DFT results

Compound & Space group & System & Method & Remark & ²⁷Al isotropic hyperfine coupling constant [MHz] & b(²⁷Al) = (A$_{∥}$ − A$_{iso}$)/2 [MHz] \\
\hline
sapphire (aluminum(III) oxide) & - & pair made of a substitutional Hf impurity at the Al site and a substitutional Hf impurity at the Al site, charge +1, spin 1/2, about D3 symmetry, nucleus: Al with 6 O at 1.84 to 1.97 Å, 3.27 Å from the atom with the most spin, mean of 6 alike & HSE06 hybrid DFT & the isotropic part lacks core polarization & 0.67 & 0.30 \\
wurtzite aluminium nitride & P6$_{3}$mc, No. 186 & substitutional Pd impurity at the Al site, charge 0, spin 3/2, about C3v symmetry, nucleus: Al with 4 N at 1.88 to 1.89 Å, 3.11 Å from the atom with the most spin, mean of 3 alike & DD-PBE0 on HSE06 geometries & the isotropic part lacks core polarization & -1.20 & 0.46 \\